compound  symmetry  system  theory  mean relative phonon linewidth at room temperature (BTE, HSE06) [%]  relative coherence contribution to the lattice thermal conductivity at room temperature (BTE, HSE06) [%]
TlCuF6  R-3  temperature: 300  Boltzmann equation in the hybrid HSE06  3.77  6.33
orthorhombic CuPdO₂  Pmna, orthorhombic  temperature: 300  Boltzmann equation in the hybrid HSE06  0.50  0.00
orthorhombic CuCdPt₂O₆  Cmmm, orthorhombic  temperature: 300  Boltzmann equation in the hybrid HSE06  0.64  0.59
SnAs2  Pnma  temperature: 300  Boltzmann equation in the hybrid HSE06  0.50  0.82